| Crystal | Symmetry | Case | lab value | Theory | Remark | Result |
|---|---|---|---|---|---|---|
| Mo2SSe3 | - | atomically thin sheet, ε_biax = +1.5% in plane | - | rSCAN | - | hole effective mass mh* harmonically averaged over directions 2.722 m₀; energy difference ΔE with respect to the unstrained lattice 5.943 meV/atom; average in-plane stress σ2D (+ tensile, − compressive) 2.150 N/m |
| rutile GeO2 | - | pressure: 4.5 GPa | - | PBE | - | hole effective mass mh* harmonically averaged over directions 1.312 m₀ |
| InGaAl2Se6 | Cm | -1.2% biaxial strain in the (001) plane | - | PBE | doubtful | hole effective mass mh* harmonically averaged over directions 0.689 m₀ |
| Pb2SnI6 | P3m1 | +4.5% biaxial strain in the (0001) plane, other dimensions held | - | rev-vdW-DF2 | - | hole effective mass mh* harmonically averaged over directions 1.998 m₀ |
| SiC | P3m1 | (10-10)-plane biaxial strain: -3% | unstrained SiC (6H, P63mc): hole mass 1 m_e (single overall value) | PBE+D3(BJ) | - | hole effective mass mh* harmonically averaged over directions 0.574 m₀ |
| MgZn2Se3 | Imm2 | uniaxially strained by +1.5% along [001] | - | PBEsol | - | hole effective mass mh* harmonically averaged over directions 0.310 m₀; energy difference ΔE with respect to the unstrained lattice 0.633 meV/atom; axial stress under uniaxial loading (tensile positive) 0.618 GPa |
| InGa7S8 | P3m1 | - | - | PBE+D3(BJ) | - | hole effective mass mh* harmonically averaged over directions 0.392 m₀ |
| Rb4GeS4 | P-43m | - | - | vdW-DF2 | - | hole effective mass mh* harmonically averaged over directions 5.545 m₀ |
| SiGeN2O | P21 | - | - | r2SCAN | doubtful | hole effective mass mh* harmonically averaged over directions 2.075 m₀ |
| Ba2ZrSnO6 | Fm-3m | uniaxially strained by +1.5% along [111] | - | optB88-vdW | doubtful | hole effective mass mh* harmonically averaged over directions 1.286 m₀ |
| Ba2TiSnO6 | P4/mmm | +2.4% uniaxial strain along [001], other dimensions held | - | r2SCAN | doubtful | hole effective mass mh* harmonically averaged over directions 1.181 m₀ |
| HfZrSnGeO8 | Pm | -1.5% uniaxial strain along [001] | - | PBE | - | hole effective mass mh* harmonically averaged over directions 1.814 m₀ |
| Sr4GeSeTe4 | R3m | - | - | PBEsol | - | hole effective mass mh* harmonically averaged over directions 0.494 m₀ |
| Mg2SeTe | Pmn21 | - | - | PBEsol | doubtful | hole effective mass mh* harmonically averaged over directions 0.501 m₀ |
| cubic Rb2KInF6 | - | (001) plane strained biaxially by +3.6%, remaining dimensions unchanged | - | PBE | doubtful | hole effective mass mh* harmonically averaged over directions 2.589 m₀ |
| KBiTi2O6 | P4/mmm | at 10 GPa | - | r2SCAN | doubtful | hole effective mass mh* harmonically averaged over directions 1.487 m₀ |